compound  symmetry  method  result
Rb3NdV2O8  P-3m1  DFT (r2SCAN)  electron density-of-states effective mass 2.4 m0; effective density of states in the conduction band at 300 K 9.1e+19 per cm³; energy separation to the next conduction band 0.00 eV; hole mass 4.7 m0; DOS effective mass m*_DOS (holes) 12 m0; valence band effective density of states Nv at 300 K 1.1e+21 per cm³
Na3NiSc2O6  C2/m  r²SCAN+U  electron density-of-states effective mass 15 m0; effective density of states in the conduction band at 300 K 1.4e+21 per cm³; energy offset of the next same-spin conduction band 1.73 eV; hole mass 12 m0; DOS effective mass m*_DOS (holes) 15 m0; valence band effective density of states Nv at 300 K 1.5e+21 per cm³
Yb(BH4)2  P4_2/m  DFT (r2SCAN)  electron density-of-states effective mass 0.71 m0; effective density of states in the conduction band at 300 K 1.5e+19 per cm³; energy separation to the next conduction band 0.19 eV; hole mass 46 m0; DOS effective mass m*_DOS (holes) 23 m0; valence band effective density of states Nv at 300 K 2.9e+21 per cm³
CsVF4  P2/c  r²SCAN+U  electron density-of-states effective mass 31 m0; effective density of states in the conduction band at 300 K 4.3e+21 per cm³; energy offset of the next same-spin conduction band 0.00 eV; DOS effective mass m*_DOS (holes) 39 m0; valence band effective density of states Nv at 300 K 6.2e+21 per cm³; ΔE to next VB (same spin) 0.00 eV
Sr4AlMoO8  Cmmm  r²SCAN+U  electron density-of-states effective mass 2.7 m0; effective density of states in the conduction band at 300 K 1.1e+20 per cm³; energy offset of the next same-spin conduction band 0.16 eV; DOS effective mass m*_DOS (holes) 18 m0; valence band effective density of states Nv at 300 K 1.9e+21 per cm³; ΔE to next VB (same spin) 1.18 eV
K2DyTmSe4  P2/m  r²SCAN+rVV10  electron density-of-states effective mass 1.1 m0; effective density of states in the conduction band at 300 K 3.1e+19 per cm³; energy separation to the next conduction band 0.01 eV; hole mass 0.68 m0; DOS effective mass m*_DOS (holes) 1.3 m0; valence band effective density of states Nv at 300 K 3.8e+19 per cm³
C2H3Cd2N3O5S  C2/c  r²SCAN+rVV10  electron density-of-states effective mass 0.59 m0; effective density of states in the conduction band at 300 K 1.1e+19 per cm³; energy separation to the next conduction band 0.81 eV; hole mass 9.4 m0; DOS effective mass m*_DOS (holes) 10 m0; valence band effective density of states Nv at 300 K 8.5e+20 per cm³
Ag5Cr2F12  C2/m  r²SCAN+U  electron density-of-states effective mass 6.4 m0; effective density of states in the conduction band at 300 K 4.1e+20 per cm³; energy offset of the next same-spin conduction band 1.50 eV; hole mass 9.1 m0; DOS effective mass m*_DOS (holes) 7.8 m0; valence band effective density of states Nv at 300 K 5.5e+20 per cm³
C5H18Cl3N5O3RuS  P2_1  r²SCAN+rVV10  electron density-of-states effective mass 13 m0; effective density of states in the conduction band at 300 K 1.2e+21 per cm³; energy separation to the next conduction band 0.00 eV; DOS effective mass m*_DOS (holes) 24 m0; valence band effective density of states Nv at 300 K 2.9e+21 per cm³; energy separation ΔE to the next valence band 0.00 eV
MgCdGa4S8  P-4  DFT (r2SCAN)  electron density-of-states effective mass 0.26 m0; effective density of states in the conduction band at 300 K 3.4e+18 per cm³; energy separation to the next conduction band 0.80 eV; hole mass 1.6 m0; DOS effective mass m*_DOS (holes) 3.5 m0; valence band effective density of states Nv at 300 K 1.6e+20 per cm³
RbTlMgBr6  P312  r²SCAN+rVV10  electron density-of-states effective mass 0.76 m0; effective density of states in the conduction band at 300 K 1.7e+19 per cm³; energy separation to the next conduction band 3.53 eV; hole mass 4.2 m0; DOS effective mass m*_DOS (holes) 12 m0; valence band effective density of states Nv at 300 K 1e+21 per cm³
SrBi2O6  P6_3/mcm  DFT (r2SCAN)  electron density-of-states effective mass 0.45 m0; effective density of states in the conduction band at 300 K 7.6e+18 per cm³; energy separation to the next conduction band 0.71 eV; hole mass 2.1 m0; DOS effective mass m*_DOS (holes) 3.6 m0; valence band effective density of states Nv at 300 K 1.7e+20 per cm³
CuHg2NiF8  P-1  r²SCAN+U  electron density-of-states effective mass 0.56 m0; effective density of states in the conduction band at 300 K 1.1e+19 per cm³; energy offset of the next same-spin conduction band 0.32 eV; hole mass 8.2 m0; DOS effective mass m*_DOS (holes) 6.7 m0; valence band effective density of states Nv at 300 K 4.4e+20 per cm³
AgCoF4  Cmmm  r²SCAN+U  electron density-of-states effective mass 9.8 m0; effective density of states in the conduction band at 300 K 7.7e+20 per cm³; energy offset of the next same-spin conduction band 0.36 eV; hole mass 3.4 m0; DOS effective mass m*_DOS (holes) 3.5 m0; valence band effective density of states Nv at 300 K 1.6e+20 per cm³
Ca2AlMoO5  Cc  r²SCAN+U  electron density-of-states effective mass 0.51 m0; effective density of states in the conduction band at 300 K 9.1e+18 per cm³; energy offset of the next same-spin conduction band 1.11 eV; hole mass 5.3 m0; DOS effective mass m*_DOS (holes) 7.6 m0; valence band effective density of states Nv at 300 K 5.2e+20 per cm³
Sr2I3Br  C2/m  r²SCAN+rVV10  electron density-of-states effective mass 0.91 m0; effective density of states in the conduction band at 300 K 2.2e+19 per cm³; energy separation to the next conduction band 0.38 eV; hole mass 2.6 m0; DOS effective mass m*_DOS (holes) 3.3 m0; valence band effective density of states Nv at 300 K 1.5e+20 per cm³